Simulation summary

DFT-HSE06 predicts that FrRhF6 in R-3 has a net magnetic moment of 0.25 μB/atom.

DFT-r2SCAN gives a (010)-cut slab of CrPt5 (approx. thickness 12 Å, Ni instead of the outermost Pt) a density of states within about 0.2 eV of the Fermi level of 1.120 states/eV per atom, a spin polarisation near the Fermi level of 5.48 % and a largest spin moment on one atom of 3.106 μB.

DFT-r2SCAN predicts that the (110) facet of CsCl-type LaAg (slab thickness = 10.6 Å) has a surface energy of 0.80 J/m2.

r²SCAN+D3(BJ) predicts that Sr2Zn3O5 in Immm has a formation energy of -2.14 eV/atom.

r²SCAN-L predicts that the (11-20) facet of Na4AgI5 in R-3m (slab thickness = 4.5 Å) has a calculated smallest direct gap of 3.250 eV.

DFT-HSE06 predicts that Ag2CdGeTe3S in P1 has a calculated band gap of 1.07 eV.

DFT (LDA) gives a (001)-cut slab of Tl2ZrBr6 (ca. 12 Å thick, in the ordered crystal's own setting, outermost Br sites occupied by Cl) an electron affinity of 4.16 eV.

DFT-r2SCAN predicts that Ru3Rh5 in Pmm2 has a volume of 13.7 Å³/atom.